DFT results

crystal, space group, system, theory, remark, result
orthorhombic InAl3As2P2, Pmm2, -, DD-RSH-CAM, -, calculated electronic band gap 1.93 eV
trigonal TaMoS3Se, P-3m1, "neutral molybdenum vacancy (VMo), 36-atom supercell, referenced to the pure elements", BEEF-vdW, doubtful: it includes the strain energy of another functional's geometry, formation energy 5.54 eV